Within PET-OMat-S (machine-learned potential), a two-dimensional crystal of CaTlSCl (remark: doubtful: it includes the strain energy of another functional's geometry) is found to have a heat of formation of -1.63 eV/atom.
ZrMnCoPb in F-43m was studied in TM (remark: not the ground state; doubtful: it includes the strain energy of another functional's geometry), where its heat of formation equals 0.06 eV/atom.